Calculated properties

According to r²SCAN, VCuRb2S4 in Fddd has a high-frequency dielectric constant of 4.54.